amorphous SiO$_2$ with 4.1 OH/nm², reaction [C5H9O2]* + Ru(tmm)(CO)3 → [C5H9O2]Ru(tmm)(CO)2* + CO (Ru(tmm)(CO)3 = tricarbonyl(trimethylenemethane)ruthenium) at a full inhibitor layer of pivalic acid (bound by tBuCOOH + OH* → C5H9O2* + H2O; 2.8 per nm²), less one molecule per cell,, 1.45 nm² cell
functional: rev-vdW-DF2//r2SCAN+rVV10
remark: not checked against measurements; an unconfirmed saddle; one patch of a glass that a learned potential made; the slab has a lower form
E$_{TS}$ relative to the separated reactants: 1.16 eV
activation barrier from the adsorbed state: 1.80 eV

interstitial O in non-crystalline InGaZnO$_4$, at a site where it rests at charge 0 as a peroxide ion, with O bonded to Ga at 1.99 Å, Zn at 2.06 Å, In at 2.30 Å, and O bonded to Zn at 1.99 Å, Zn at 2.20 Å, Fermi level at the conduction band minimum, against ½O2
functional: HSE06 (relaxed in HSE06)
remark: a learned potential made the glass; not checked against measurements, and a related check on crystals missed; one site in one model
defect formation energy E^f[X^q] for q = 0: 1.11 eV
defect formation energy E^f[X^q] for q = -1: 0.00 eV
defect formation energy E^f[X^q] for q = -2: -1.58 eV